* orthorhombic Sc3Se in Pnma, #62, neutral vacant Se site (VSe), 32-atom cell, Se-rich: HSE06 hybrid DFT (remark: doubtful: it includes the strain energy of another functional's geometry) energy of formation 4.4 eV
* rhombohedral PbSnPo2 in R-3m, #166: HSE06 hybrid DFT average volume per atom 35 Å3/atom
* tetragonal LaTa2Ir2 in I4/mmm, #139, neutral antisite La on the Ta sublattice (LaTa), 25-atom cell, from the pure elements: HSE06 hybrid DFT (remark: doubtful: it includes the strain energy of another functional's geometry) energy of formation 1.3 eV
* tetragonal PdAuSn in I4mm, #107: HSE12s D(E) averaged from about 0.2 eV below to about 0.2 eV above EF 0.295 states/eV per atom, Fermi velocity averaged over the Fermi surface 11.06 10⁵ m/s
* cubic Zr6AuSn in Pm-3, #200: r²SCAN-L D(E) averaged from about 0.4 eV below to about 0.4 eV above EF 0.875 states/eV per atom
* Mo5Ge3C in P63/mcm: LAK D(E) averaged from about 0.4 eV below to about 0.4 eV above EF 0.661 states/eV per atom
* tetragonal HfMnIr2Co2Al2 in P-4m2, #115, In dopant on an Al site (InAl) (8-fold site), 1 in 8: DFT (PBEsol) substitutional energy 1.9 eV
* KAg2PSe4 in I-42m: HSE06 hybrid DFT calculated E_gap 1.4 eV